compound  space group  theory  remark  E − E(Pnma) [meV atom⁻¹]
ZrAuSn  No. 187  revTPSS  doubtful: it includes the strain energy of another functional's geometry  18.86